DFT-HSE06 gives hexagonal La(CN2)F [P63/mmc, No. 194] a calculated E_g of 3.87 eV.
r2SCAN+rVV10 predicts that NaLiPdP2 [Cmcm] has a calculated E_g of 0.00 eV.
vdW-DF3-opt2 gives rhombohedral AgCd2NbF6 [R-3, No. 148] a calculated E_g of 0.00 eV.
r2SCAN+rVV10 gives tetragonal K2MgF4 [I4/mmm, No. 139] a calculated E_g of 7.50 eV.